Simulation summary

With DFT (LDA), we obtain for the (110) surface of chromium tetraboride (No. 71) (t_film = 7.3 Å) a work function φ of 5.47 eV.
Calculations on a neutral V_C center in CSnZr2 MAX phase (relative to the pure elements, supercell of 32 atoms) with MACE-MPA-0 (machine-learned potential) yield a defect formation energy of 3.03 eV.
With PBE+D3(BJ), we obtain for a Pb_Bi center (site 3 of 5) in Bi5SbSe6 (No. 156) (1/15 substitution) an energy of substitution of -0.28 eV.
With DFT-PBEsol, we obtain for GeNi3PdSi3 (No. 6) a volume per atom of 12.8 Å^3/atom.
Calculations on I5La3Si (No. 2) with DFT (LDA) yield a calculated direct band gap of 0.358 eV.
With PET-MAD-S 1.6 (machine-learned potential), we obtain for AsGaInN (No. 160) a Hill-averaged shear modulus G_H of 20.97 GPa, a modulus of elasticity (Hill average) of 57.65 GPa, a C11 of 84.42 GPa, a C12 of 57.08 GPa, a C13 of 69.45 GPa and a C33 of 178.9 GPa.
Calculations on a neutral Al_Ga center in ordered Ga0.75Al0.25N (No. 215) (relative to the pure elements, supercell of 32 atoms) with rev-vdW-DF2 (remark: doubtful: it includes the strain energy of another functional's geometry) yield a defect formation energy of -1.98 eV.
Calculations on a Pb_Al center in ordered Ga0.5Al0.5N (No. 21) (-0.5% (110) biaxial strain ({100} of the parent cubic lattice), 1 out of 8 replaced) with DFT-PBE yield a lattice constant a of 4.458 Å, a lattice parameter b of 4.632 Å, a unit-cell parameter c of 4.440 Å, an average distance from the dopant site to its 4 nearest neighbors of 2.254 Å and a lattice volume change on a per-atom basis of 2.866 %.
With DFT-HSE06, we obtain for rock-salt lead telluride a calculated direct band gap of 1.201 eV. As measured, it has a smallest direct gap of 0.32 eV (rocksalt, 300 K).
Calculations on CoNi4Al3Si2 (Amm2) with DFT-PBEsol yield a net magnetic moment μ of 0.03 μB per atom.
Calculations on Bi3LaSe4 (No. 221) with DFT (LDA) yield a crystal density of 8.068 g/cm³, a nearest-neighbor distance averaged over all atoms of 3.030 Å, a lattice constant a of 6.061 Å and an average distance between Bi and its 6 nearest neighbours of 3.030 Å.
Calculations on the (110) surface of ordered PbTe0.25S0.25Se0.5 (No. 99) (t_film = 15.4 Å) with DFT-r2SCAN yield an ionization energy of 4.40 eV.
Calculations on ordered Cd0.5Zn0.5Te (No. 156) with PET-MAD-S 1.6 (machine-learned potential) yield a volume per atom of 31.8 Å^3/atom.
Calculations on Cl substituting for O (4-fold site) in HfZr2TiO8 (Fmm2) (1 in 16) with DFT-PBE (remark: doubtful: it includes the strain energy of another functional's geometry) yield an energy of substitution of 3.95 eV.
Calculations on the (010) surface of Ge2PdRu (No. 31) (t_film = 17.4 Å) with MACE-MPA-0 (machine-learned potential) yield a surface formation energy of 1.56 J/m^2.
Calculations on the (11-20) surface of GeMg2Se3 (No. 164) (t_film = 3.9 Å) with DFT-HSE06 yield an electron affinity (EA) of 3.34 eV.